Task: estimate the optB88-vdW result for MnFeInGa (Pmmm) (biaxial ε∥ = -2%, (010) plane).
Answer: net magnetization 1.2 μB per atom

Q: What does SCAN give for ScPtNi2 (P4/mmm) (at p = 10 GPa)?
A: The net magnetization is 0.2 μB per atom.

Q: What does DFT-r2SCAN give for CoNiAgIr (Pmm2)?
A: The net magnetization is 0.9 μB per atom.

Q: What does r2SCAN+D3(BJ) give for HfVSe2Te2 (P2/m)?
A: The net magnetization is 0.2 μB per atom.

Task: estimate the DFT-PBEsol result for Ti2S3 (C2/m) (in the Sc2S3 lattice).
Answer: net magnetization 0.0 μB per atom

Task: estimate the DFT (LDA) result for CoWN2 (P6_3mc) (remark: not the ground state).
Answer: net magnetization 0.2 μB per atom

Task: estimate the DFT-r2SCAN result for Nb6Mo4CoRu (I4/mmm).
Answer: net magnetization 0.1 μB per atom

Q: What does DFT-PBEsol give for Zr2FeRh (Cmmm) (remark: doubtful: it relaxed to a cell whose proportions differ from the given one's by over 8%)?
A: The net magnetization is 0.2 μB per atom.

Task: estimate the DFT-HSE06 result for CoMnO3 (R3) (on the lattice of CoNbO3).
Answer: net magnetization 0.6 μB per atom
Measurements on unstrained CoMnO3 (ilmenite, R-3) find a saturation moment per atom of 0.14 μB (approximate, per formula unit).

Q: What does revTPSS give for VAu (P4/nmm) (at p = 16 GPa)?
A: The net magnetization is 0.3 μB per atom.

Q: What does DFT-PBEsol give for Dy2AsO2 (I4/mmm) (in the Sc2AsO2 lattice)?
A: The net magnetization is 2.0 μB per atom.

Task: estimate the PBEsol+SOC result for PtNi2Al (I-4m2).
Answer: net magnetization 0.1 μB per atom